Computed values

compound & system & method & remark & initial-state ΔBE(O 1s) vs. the O mean in the defect-free film [eV] & defect-induced initial-state shift in the O 1s binding energy of the same atom [eV] \\
\hline
In-Ga-O in the amorphous phase (In:Ga at. ratio 1:5) & O atom (bonded to 1 In and 2 Ga; 3.60 Å from the defect) at interstitial H (charge -1; as H on metal; nearest metals Ga at 1.7 Å, In at 1.8 Å, Ga at 2.3 Å, In at 2.8 Å and Ga at 3.6 Å) & DFT-r2SCAN & not checked against measurements; a learned potential made the glass; usually not the lowest form at this charge; without the cell's charged background, about 0.2 eV higher per unit of positive charge; with the core hole its sign may differ & 0.06 & -0.09 \\
InGaZnO4 quenched into the amorphous state at 3 K ps⁻¹ & O atom (bonded to 4 In; 3.68 Å from the defect) at an O vacancy holding one H (charge -1; as H on metal; the missing O was bonded to 2 In and 2 Zn; nearest metals In at 1.7 Å, Zn at 1.9 Å, In at 2.1 Å, Zn at 2.4 Å and Ga at 3.4 Å) & DFT-r2SCAN & not checked against measurements; a learned potential made the glass; it may ionize in a larger cell; metals trap two of the electrons, and in HSE06 such forms are almost never as stable as charge +1; without the cell's charged background, about 0.2 eV higher per unit of positive charge; with the core hole its sign may differ & 0.10 & -0.31 \\
In-Ga-O in the amorphous phase (In:Ga at. ratio 2:1) & O atom (bonded to 3 In and 1 Ga; 2.70 Å from the defect) at interstitial H (charge +1; as a hydroxyl; nearest metals In at 2.5 Å, In at 2.5 Å, In at 2.6 Å, In at 2.9 Å and Ga at 3.0 Å) & DFT-r2SCAN & not checked against measurements; a learned potential made the glass; without the cell's charged background, about 0.2 eV higher per unit of positive charge; with the core hole its sign may differ & 0.10 & 0.03 \\
amorphous Ga-Zn oxide (Ga:Zn = 5:1) & O atom (neighbours Ga at 1.89 Å (which has 3 O), Ga at 1.98 Å (5 O), Ga at 2.06 Å (5 O); 3.02 Å from the defect) at an O vacancy (charge 0; the missing O was bonded to 3 Ga and 1 Zn; nearest metals Ga at 1.4 Å, Ga at 1.8 Å, Zn at 2.6 Å, Ga at 2.8 Å and Ga at 3.5 Å) & DFT-r2SCAN & not checked against measurements; a learned potential made the glass; includes a lasting rearrangement of the glass; with the core hole its sign may differ & -0.90 & -0.64 \\
In-Ga-Zn oxide (amorphous, 1:3:6 metal atomic ratio) & O atom (bonded to 2 Ga and 1 Zn; 2.84 Å from the defect) at an O vacancy holding one H (charge -1; as H on metal; the missing O was bonded to 1 Ga and 3 Zn; nearest metals Ga at 1.8 Å, Zn at 2.0 Å, Zn at 2.0 Å, Zn at 2.6 Å and In at 3.3 Å) & DFT-r2SCAN & not checked against measurements; a learned potential made the glass; it may ionize in a larger cell; metals trap two of the electrons, and in HSE06 such forms are almost never as stable as charge +1; without the cell's charged background, about 0.2 eV higher per unit of positive charge; with the core hole its sign may differ & -0.02 & 0.13 \\
amorphous In2O3 & O atom (bonded to 3 In; 2.69 Å from the defect) at an O vacancy holding two H (charge +2; as one H on metal and a hydroxyl; the missing O was bonded to 4 In; nearest metals In at 2.0 Å, In at 2.3 Å, In at 2.4 Å, In at 2.9 Å and In at 4.0 Å) & DFT-r2SCAN & not checked against measurements; a learned potential made the glass; without the cell's charged background, about 0.2 eV higher per unit of positive charge; with the core hole its sign may differ & -0.16 & 0.47 \\
Ga-Zn-O in the amorphous phase (Ga:Zn at. ratio 1:1) & O atom (bonded to 1 Ga and 3 Zn; 3.48 Å from the defect) at an O vacancy (charge 0; the missing O was bonded to 2 Ga and 1 Zn; nearest metals Ga at 1.2 Å, Ga at 1.6 Å, Zn at 2.1 Å, Zn at 2.8 Å and Ga at 3.2 Å) & DFT-r2SCAN & not checked against measurements; a learned potential made the glass; with the core hole its sign may differ & 0.06 & -0.03 \\
In-Zn-O in the amorphous phase (In:Zn at. ratio 1:1) & O atom (bonded to 3 In and 1 Zn; 2.82 Å from the defect) at an O vacancy holding two H (charge 0; as two H on metals; the missing O was bonded to 3 In; nearest metals In at 1.9 Å, In at 2.3 Å, In at 2.4 Å, Zn at 3.2 Å and Zn at 3.3 Å) & DFT-r2SCAN & not checked against measurements; a learned potential made the glass; includes a lasting rearrangement of the glass; with the core hole its sign may differ & -0.07 & -0.38 \\
Ga-Zn-O in the amorphous phase (Ga:Zn at. ratio 1:5) & O atom (bonded to 4 Zn; 3.19 Å from the defect) at interstitial H (charge +1; as a hydroxyl; nearest metals Zn at 2.3 Å, Zn at 2.3 Å, Zn at 2.5 Å, Zn at 2.6 Å and Zn at 2.6 Å) & DFT-r2SCAN & not checked against measurements; a learned potential made the glass; without the cell's charged background, about 0.2 eV higher per unit of positive charge; with the core hole its sign may differ & 0.17 & -0.07 \\
In-Ga-Zn oxide (amorphous, 1:4:1 metal atomic ratio) & O atom (bonded to 2 In and 2 Ga; 2.69 Å from the defect) at an O vacancy (charge 0; the missing O was bonded to 2 Ga and 1 Zn; nearest metals Ga at 1.6 Å, Zn at 1.7 Å, Ga at 2.2 Å, Ga at 2.6 Å and In at 3.3 Å) & DFT-r2SCAN & not checked against measurements; a learned potential made the glass; with the core hole its sign may differ & 0.26 & -0.04 \\
In-Ga-Zn oxide (amorphous, 2:1:3 metal atomic ratio) & O atom (bonded to 3 In and 1 Zn; 3.75 Å from the defect) at an O vacancy (charge +2; the missing O was bonded to 2 In and 2 Zn; nearest metals Zn at 2.1 Å, In at 2.3 Å, In at 2.3 Å, Zn at 2.4 Å and Zn at 3.5 Å) & DFT-r2SCAN & not checked against measurements; a learned potential made the glass; without the cell's charged background, about 0.2 eV higher per unit of positive charge; with the core hole its sign may differ & -0.35 & 0.06 \\
amorphous In-Ga-Zn oxide (In:Ga:Zn = 3:1:1) & O atom (bonded to 3 In and 1 Zn; 3.36 Å from the defect) at interstitial H (charge -1; as a hydroxyl; nearest metals Zn at 2.6 Å, In at 2.9 Å, In at 2.9 Å, Ga at 3.0 Å and In at 3.1 Å) & DFT-r2SCAN & not checked against measurements; a learned potential made the glass; it may ionize in a larger cell; metals trap two of the electrons, and in HSE06 such forms are almost never as stable as charge +1; without the cell's charged background, about 0.2 eV higher per unit of positive charge; with the core hole its sign may differ & 0.00 & -0.46 \\
In-Zn-O in the amorphous phase (In:Zn at. ratio 1:2) & O atom (bonded to 1 In and 3 Zn; 3.41 Å from the defect) at an O vacancy holding one H (charge +1; as H on metal; the missing O was bonded to 2 In and 1 Zn; nearest metals Zn at 1.8 Å, In at 2.0 Å, In at 2.3 Å, In at 3.2 Å and Zn at 3.5 Å) & DFT-r2SCAN & not checked against measurements; a learned potential made the glass; without the cell's charged background, about 0.2 eV higher per unit of positive charge; with the core hole its sign may differ & 0.38 & -0.04 \\
amorphous form of Ga2O3 & O atom (bonded to 4 Ga; 2.61 Å from the defect) at an O vacancy holding one H (charge -1; as H on metal; the missing O was bonded to 3 Ga; nearest metals Ga at 1.4 Å, Ga at 1.5 Å, Ga at 2.6 Å, Ga at 2.8 Å and Ga at 3.4 Å) & DFT-r2SCAN & not checked against measurements; a learned potential made the glass; the structure isn't a minimum in HSE06; metals trap two of the electrons; without the cell's charged background, about 0.2 eV higher per unit of positive charge; with the core hole its sign may differ & 0.18 & -0.42 \\
In-Zn-O in the amorphous phase (In:Zn at. ratio 2:1) & O atom (bonded to 3 In and 1 Zn; 3.35 Å from the defect) at an O vacancy (charge +2; the missing O was bonded to 2 In and 1 Zn; nearest metals In at 2.4 Å, Zn at 2.6 Å, In at 2.8 Å, In at 3.0 Å and In at 3.1 Å) & DFT-r2SCAN & not checked against measurements; a learned potential made the glass; without the cell's charged background, about 0.2 eV higher per unit of positive charge; with the core hole its sign may differ & 0.21 & 0.02 \\
In-Ga-Zn oxide (amorphous, 4:2:3 metal atomic ratio) & O atom (bonded to 3 In and 1 Zn; 2.86 Å from the defect) at an O vacancy (charge 0; the missing O was bonded to 1 In, 1 Ga and 1 Zn; nearest metals Ga at 1.7 Å, Zn at 1.9 Å, In at 2.4 Å, Zn at 3.0 Å and Zn at 3.5 Å) & DFT-r2SCAN & not checked against measurements; a learned potential made the glass; with the core hole its sign may differ & 0.48 & 0.06 \\